Simulation summary

With HSE06 on r2SCAN geometries, we obtain for a Zn atom (with a share of the trapped electrons; neighbours O at 1.90, 1.93, 1.97 and 2.24 Å; nearest metal Ga at 3.19 Å; 2.46 Å from the defect) at an O vacancy (charge 0; the missing O was bonded to 2 In and 2 Zn; nearest metals In at 1.8 Å, In at 2.2 Å, Zn at 2.5 Å and Zn at 2.6 Å) in low-density non-crystalline InGaZnO4 (mass density 5.24 g/cm³) (remark: such values missed their lab check; a learned potential made the glass) an electric quadrupole interaction constant C_Q(⁶⁷Zn) of 32.2 MHz and an asymmetry parameter η of the electric field gradient tensor of 0.42.
Calculations on a Zn atom (bonded to 4 O; 3.86 Å from the defect) at an O vacancy holding two H (charge 0; as two H on metals; the missing O was bonded to 1 In and 3 Zn; nearest metals Zn at 1.9 Å, Zn at 2.1 Å, Zn at 2.3 Å, In at 2.6 Å and Zn at 3.1 Å) in non-crystalline In–Ga–Zn oxide with [In]:[Ga]:[Zn] = 1:1:4 with LAK on r2SCAN geometries (remark: such values missed their lab check; a learned potential made the glass) yield an electric quadrupole interaction constant C_Q(⁶⁷Zn) of -24.0 MHz.
Calculations on a Zn atom (bonded to 3 O and 1 H; to 4 O without the defect; 1.83 Å from the defect) at an O vacancy holding one H (charge +1; as H on metal; the missing O was bonded to 2 Ga and 2 Zn; nearest metals Ga at 1.8 Å, Zn at 2.0 Å, Ga at 2.5 Å, Zn at 2.7 Å and Zn at 2.9 Å) in amorphous Ga-Zn-O with Ga:Zn = 1:1 with r2SCAN (remark: such values missed their lab check; a learned potential made the glass) yield an electric quadrupole interaction constant C_Q(⁶⁷Zn) of 28.5 MHz and an asymmetry parameter η of the electric field gradient tensor of 0.88.
With HSE06 on r2SCAN geometries, we obtain for a Zn atom (bonded to 4 O; 3.35 Å from the defect) at interstitial H (charge -1; as H on metal; nearest metals Ga at 1.6 Å, In at 2.2 Å, Zn at 3.2 Å, Zn at 3.3 Å and Zn at 3.3 Å) in non-crystalline In–Ga–Zn oxide with [In]:[Ga]:[Zn] = 3:1:2 (remark: such values missed their lab check; a learned potential made the glass; usually not the lowest form at this charge) an electric quadrupole interaction constant C_Q(⁶⁷Zn) of 23.0 MHz.
Calculations on a Zn atom (neighbours O at 1.95, 1.98 and 2.08 Å; H at 1.75 Å; nearest metal Zn at 2.80 Å; 1.75 Å from the defect) at interstitial H (charge -1; as H on metal; nearest metals Zn at 1.7 Å, Zn at 1.8 Å, Zn at 2.7 Å, Zn at 3.1 Å and Zn at 3.2 Å) in non-crystalline In–Ga–Zn oxide with [In]:[Ga]:[Zn] = 5:1:6 with r2SCAN (remark: such values missed their lab check; a learned potential made the glass; usually not the lowest form at this charge) yield an electric quadrupole interaction constant C_Q(⁶⁷Zn) of 28.5 MHz and an asymmetry parameter η of the electric field gradient tensor of 0.37.
With r2SCAN, we obtain for a Zn atom (neighbours O at 1.94, 1.96 and 2.03 Å; H at 1.64 Å; nearest metal Zn at 2.79 Å; 1.64 Å from the defect) at an O vacancy holding two H (charge 0; as two H on metals; the missing O was bonded to 2 In and 2 Zn; nearest metals Zn at 1.9 Å, Zn at 2.3 Å, In at 2.4 Å, In at 2.6 Å and Zn at 2.7 Å) in amorphous In-Zn-O with In:Zn = 1:3 (remark: such values missed their lab check; a learned potential made the glass; includes a lasting rearrangement of the glass) an electric quadrupole interaction constant C_Q(⁶⁷Zn) of 30.3 MHz and an asymmetry parameter η of the electric field gradient tensor of 0.51.
With r2SCAN with semicore states, we obtain for a Zn atom (bonded to 5 O at 1.92 to 2.23 Å) in non-crystalline In–Ga–Zn oxide with [In]:[Ga]:[Zn] = 1:1:2 (defect-free, quenched sample 2) (remark: such values missed their lab check; a learned potential made the glass) an electric quadrupole interaction constant C_Q(⁶⁷Zn) of -18.2 MHz.
Calculations on a Zn atom (neighbours O at 1.91, 1.93 and 2.04 Å; H at 1.70 Å; nearest metal Zn at 2.97 Å; 1.7 Å from the defect) at an O vacancy holding two H (charge +2; as one H on metal and a hydroxyl; the missing O was bonded to 3 In and 1 Zn; nearest metals Zn at 1.9 Å, In at 2.2 Å, In at 2.2 Å, In at 2.7 Å and Zn at 3.3 Å) in amorphous In-Zn-O with In:Zn = 1:1 with LAK on r2SCAN geometries (remark: such values missed their lab check; a learned potential made the glass; the structure isn't a minimum in HSE06) yield an electric quadrupole interaction constant C_Q(⁶⁷Zn) of 18.8 MHz and an asymmetry parameter η of the electric field gradient tensor of 0.30.
With LAK on r2SCAN geometries, we obtain for a Zn atom (bonded to 4 O; 2.38 Å from the defect) at interstitial H (charge +1; as a hydroxyl; nearest metals Zn at 2.4 Å, Zn at 2.4 Å, In at 2.6 Å, Zn at 2.8 Å and Zn at 2.9 Å) in non-crystalline In–Ga–Zn oxide with [In]:[Ga]:[Zn] = 3:1:1 (remark: such values missed their lab check; a learned potential made the glass) an electric quadrupole interaction constant C_Q(⁶⁷Zn) of 23.2 MHz.
With HSE06 on r2SCAN geometries, we obtain for a Zn atom (bonded to 4 O at 1.95 to 2.04 Å) in amorphous In-Zn-O with In:Zn = 2:1 (defect-free, quenched sample 1) (remark: such values missed their lab check; a learned potential made the glass; the sign means little, as η is near 1) an electric quadrupole interaction constant C_Q(⁶⁷Zn) of -15.0 MHz.
With LAK on r2SCAN geometries, we obtain for a Zn atom (bonded to 4 O at 1.93 to 2.02 Å) in non-crystalline In–Ga–Zn oxide with [In]:[Ga]:[Zn] = 2:1:1 (defect-free, quenched sample 2) (remark: such values missed their lab check; a learned potential made the glass) an electric quadrupole interaction constant C_Q(⁶⁷Zn) of -17.3 MHz.
Calculations on a Zn atom (bonded to 4 O at 1.92 to 2.03 Å) in non-crystalline In–Ga–Zn oxide with [In]:[Ga]:[Zn] = 1:3:2 (defect-free, quenched sample 5) with r2SCAN with semicore states (remark: such values missed their lab check; a learned potential made the glass) yield an electric quadrupole interaction constant C_Q(⁶⁷Zn) of -15.8 MHz.